Compound  System  Method  Remark  Infrared intensity I_⊥ (per cell, field perpendicular to the surface plane) [km/mol]
hydroxylated α-cristobalite SiO2(101) (single silanols, 4.9 OH/nm²)  band of the rock of CH3 bonded to C (mixed with the skeletal bend at O bonded to two Al and C; skeletal bend at Al bonded to C and three O; the 5th highest in wavenumber of 5 such; 3 modes per cell) at the reacting site after the step O-SiMe3* + [AlMe2(OiPr)]2 → O-Al2Me3(OiPr)2* + SiMe4 (earlier: SiMe3(NMe2) binds at O-H and loses NMe2 as HNMe2), 1.6 nm² cell  GGA-PBEsol  not checked against measurements; the product may have lower forms; less sure, as it couples to atoms that were held  29